First-principles data

sublimation 1/2 Au2(C10H17N2)2(s) → AuC10H17N2(g) (C10H17N2 has SMILES CC1(C)CC2CC(C)(C)[N-]C2=N1), Pbca molecular crystal, 4 f.u. per primitive cell | PBE0-D4//rev-vdW-DF2 (remark: the same calculation in rev-vdW-DF2 missed its lab check on differences between like compounds) | subl. enthalpy (298 K): 348.9 kJ/mol